DFT results

crystal	symmetry	theory	result
Sc₄GeTe₃	I4/mmm	r²SCAN	5s orbital population per Te atom (occupied states) 1.7; centroid of the occupied Te 5s PDOS (EF = 0) -12.77 eV; 5p orbital population per Te atom (occupied states) 4.7; centroid of the occupied Te 5p PDOS (EF = 0) -4.42 eV
GaCe	Cmcm	r²SCAN	bare plasma frequency ωpl 2.44 eV; rms Fermi velocity ⟨v_F²⟩^(1/2) 2.44 ×10⁵ m/s; ρ0λ product 22.7 ×10⁻¹⁶ Ω m²; ωp,min 2.05 eV; highest plasma frequency ωp in any direction 3.02 eV; resistivity × MFP along the best axis 14.6 ×10⁻¹⁶ Ω m²